Simulation summary

At the r2SCAN+U level, CoTiF6 [C2/m] shows a net spin moment of 0.00 μB/atom.
According to DFT (r2SCAN), tetragonal Pu1 Rb1 S4 [P4/nbm, #125] has a net spin moment of 0.83 μB/atom.
At the DFT (r2SCAN) level, orthorhombic Al2 Se2 Y5 [Cmce, #64] shows a net spin moment of 0.31 μB/atom.
According to r2SCAN+U, triclinic Fe8 O9 [P-1, #2] has a net spin moment of 0.00 μB/atom.